r²SCAN+D3(BJ) gives a neutral Te monovacancy (site 2 of 3) in a sheet of Sb6STe8 (cell size N_atoms = 30) (remark: doubtful) an IP of 5.2 eV.
DFT (PBEsol) gives a (110)-oriented slab of Au5CuBi4 (approximately 12 Å thick) an electron work function of 4.3 eV.